Task: estimate the r²SCAN on HSE06 geometries result for Cl on C's site next to Sc on Si's site in 4H-SiC (P63mc) (4H polytype, charge -1, spin 1/2, on the hexagonal site of C and the quasi-cubic site of Si, about C1 symmetry).
Answer: spin population summed over all C atoms 0.27 electrons, spin population summed over all Cl atoms 0.03 electrons, spin population summed over all Sc atoms 0.01 electrons and spin population summed over all Si atoms 0.70 electrons